{"formula": "fragmentation pathway [SnF2(OH)]⁺ → SnF(OH) + [F]⁺ (gas phase)", "xc": "ωB97M-V//ωB97X-D3(BJ)", "remark": "not checked against measurements", "ΔE_diss(0 K) [eV]": 10.72}
{"formula": "gas-phase dissociation Al(O)Me⁺ → AlMe + O⁺", "xc": "ωB97M-V//ωB97X-D3(BJ)", "remark": "not checked against measurements", "ΔE_diss(0 K) [eV]": 9.76}
{"formula": "gas-phase dissociation GaMe(SiMe3)⁺ → GaMe⁺ + SiMe3", "xc": "ωB97M-V//ωB97X-D3(BJ)", "remark": "not checked against measurements", "ΔE_diss(0 K) [eV]": 3.63}
{"formula": "gas-phase dissociation TiCl4(OMe2)⁻ → TiCl4⁻ + Me2O", "xc": "ωB97M-V//ωB97X-D3(BJ)", "remark": "not checked against measurements", "ΔE_diss(0 K) [eV]": 0.27}